GGA-PBEsol predicts that a two-dimensional crystal of Sn₂GeSe₆ (under an in-plane biaxial strain of +6%) has a CBM depth below vacuum of 5.67 eV.
r²SCAN predicts that β-brass (ZnCu) (Pm-3m) has an electronic density of states near the Fermi level (within about 0.2 eV) of 0.242 states/eV per atom and a mean Fermi velocity ⟨vF⟩ of 13.27 10⁵ m/s.
r²SCAN+SOC gives a two-dimensional crystal of WSSe (under an in-plane biaxial strain of +2%) (remark: doubtful) an ionisation energy of 5.15 eV.
GGA-PBEsol gives D022 tantalum trialuminide an electronic density of states near the Fermi level (within about 0.2 eV) of 0.157 states/eV per atom and a mean Fermi velocity ⟨vF⟩ of 3.431 10⁵ m/s.
GFN1-xTB (tight binding) predicts that B20 CoSi (P213) (-0.5% biaxial strain in the (001) plane) has a volume of 11.4 A^3/atom.
r²SCAN predicts that rhombohedral VHfCN (R3m, rhombohedral) ((0001) plane strained biaxially by -1.5%) has an electronic density of states near the Fermi level (within about 0.2 eV) of 0.411 states/eV per atom, a mean Fermi velocity ⟨vF⟩ of 4.253 10⁵ m/s, an E_strain of 8.951 meV per atom and a mean biaxial stress (tension positive) of -9.266 GPa.
GGA-PBEsol gives orthorhombic silver thiogallate (Pmn2₁, orthorhombic) (fixed InGaS₂ cell) an average nearest-neighbor distance of 2.265 angstrom and an average nearest-neighbor distance at the 4-coordinate Ag site of 2.529 angstrom.
r²SCAN gives rhombohedral Mg₂SnSiO₆ (R3, rhombohedral) (+1.2% strain applied along the [0001] axis) a calculated lowest direct bandgap of 4.481 eV.